Calculated properties

* Cu2RbTaTe4 (space group Ama2, No. 40): HSE calculated Eg^dir 1.79 eV